Ga7As3O18 (P-1); r2SCAN+rVV10; elastic shear modulus 76 GPa; modulus of elasticity in tension 193 GPa
Ti2AuGa5 (P4/mmm); r2SCAN; mean atomic volume 15.7 Å^3/atom
Mg2GeSe4 (I-4); r2SCAN+rVV10; mean atomic volume 25.8 Å^3/atom
Mo3Te2O15 (Cc); r2SCAN; E_form -1.60 eV per atom
cubic Ag2O (Pn-3m), (110) surface; r2SCAN (remark: perhaps lowered by a distortion); surface formation energy 0.53 J m-2
BaMn2Bi2 (P-3m1); r2SCAN+rVV10; magnetization M 0.00 μB per atom
α-nickel(II) molybdate; r2SCAN+U; elastic shear modulus 52 GPa; modulus of elasticity in tension 138 GPa
ordered Mg0.75Cd0.25S (Cmmm), (021) surface plane; r2SCAN+rVV10; E_vac − E_VBM 5.55 eV
Ni4GaSi7 (P-43m); PBEsol; E_form -0.46 eV per atom
LiMg2InO4 (I-4m2); r2SCAN+rVV10; E_form -2.47 eV per atom
Ta52SiSe26 (P4); r2SCAN+D4; density ρ 11.95 g/cc; decomposition energy (negative if stable) 55 meV atom⁻¹; density of states at the Fermi level 0.54 per eV per atom
BaPdSi (P213), (410) surface plane; r2SCAN; work function 2.96 eV
CuTa12Mo11O48 (C2); PBE0; calculated E_g 1.97 eV
CsTi2As2O (P4/mmm); r2SCAN; density ρ 4.86 g/cc; decomposition energy (negative if stable) 1 meV atom⁻¹; cohesive energy 4.65 eV per atom; density of states at the Fermi level 0.38 per eV per atom
Be31InPTe31 (P1); r2SCAN; mean atomic volume 22.8 Å^3/atom
Cs2Ga2TeSe3 (P1); r2SCAN; magnetization M 0.00 μB per atom
RbY3In2Se6 (P-1); r2SCAN+rVV10; hydrogenic acceptor binding energy 21.9 meV; effective Bohr radius of a hydrogenic acceptor 17.4 Å; total (electronic + ionic) dielectric constant ε_0 for screening of a point charge 18.9
Ba6Lu6RhPd24Zn8 (Pm-3m); r2SCAN; density ρ 9.40 g/cc; decomposition energy (negative if stable) 58 meV atom⁻¹; cohesive energy 4.14 eV per atom; density of states at the Fermi level 0.33 per eV per atom
Ti6C5Sb (R3m); r2SCAN, with faces that a learned potential relaxed and DFT didn't; E_form of a 5 nm particle from MLFF-relaxed slabs not re-relaxed in DFT -0.726 eV per atom
TaVC2 (R-3m); r2SCAN; maximum on-site magnetic moment 0.57 μB; μ_0M 0.00 T; modulus of the electron spin polarization P(E_F) 0.00 %; min(E_non-FM) − E_FM -11 meV per magnetic atom
KBa3Hf2NbO10 (Amm2); r2SCAN; mean atomic volume 15.2 Å^3/atom
Hf3N (R-3m), (10-11) surface plane; r2SCAN; surface formation energy 2.12 J m-2
La2Si2O7 (P-1); r2SCAN; magnetization M 0.00 μB per atom
NiCr3Ru4(BO3)8 (P1), neutral O vacancy, O-rich; r2SCAN; E_f 3.70 eV